Simulation summary

Calculations on an In atom (neighbours O at 2.03, 2.10 and 2.14 Å; nearest metal In at 3.08 Å; 2.28 Å from the defect) with the most spin in its sphere at an O vacancy holding one H (charge 0; as H on metal; the missing O was bonded to 3 In; nearest metals In at 1.8 Å, In at 2.3 Å, In at 2.3 Å, Zn at 3.1 Å and In at 3.5 Å) in amorphous In-Zn mixed oxide with a molar In-to-Zn ratio of 2:1 with HSE06 on r2SCAN geometries (remark: a learned potential made the glass; it may ionize in a larger cell; this form is never the stable one in HSE06) yield a local s spin magnetization inside the PAW sphere of 0.087 electrons, a p-electron spin moment of the atom within its PAW sphere of 0.063 electrons and a nd↑ − nd↓ in the atom's PAW sphere of 0.007 electrons.
With harmonic transition-state theory on r2SCAN+rVV10//rev-vdW-DF2, we obtain for the reaction Ir(cod)(Cp)* → Ir(cyclo[CCHCHCHCH])(cod)* + H* on Ir(211) precovered with 7.7 O per nm² (1.82 nm² cell, cod: 1,5-cyclooctadiene) (remark: the same calculation in rev-vdW-DF2 missed its lab check on clean surfaces' barriers; the barrier may be too low, as DFT didn't follow the whole path; any barrier to entering the layer is left out; may be too fast, as any rise to the separated fragments isn't counted) a decadic logarithm of the reactive sticking coefficient at 300 °C in the absence of blocking by the layer of 0.0.
With rev-vdW-DF2, we obtain for the reaction HI* + O* → OH* + I* on Al/Cu-terminated θ-CuAl2(101) (remark: this method missed its lab check) an activation energy relative to the separately adsorbed reactants of 0.10 eV.
With DFT-r2SCAN, we obtain for Ge(i) diffusion in TiC [Fm-3m] a net atomic charge of Ge from Bader analysis, lowest-energy state of -0.51 e, a magnetic moment of the germanium atom in the minimum-energy configuration of 0 μ_B, a relaxation volume Ω_rel of the lowest-energy state of 19.6 Å3, a shortest Ge-C distance in the lowest-energy state of 1.99 Å and a shortest Ge-Ti distance in the lowest-energy state of 2.35 Å.